crystal  space group  case  functional  quadrupole splitting (QS) at the Au site [mm/s]  Vzz(Au) [×10²¹ V/m²]  η of the EFG at Au
rhombohedral Ca-Au-Zn compound Ca2Au6Zn3  R-3c  197Au Mössbauer spectroscopy  r²SCAN  1.91  16.7  0.69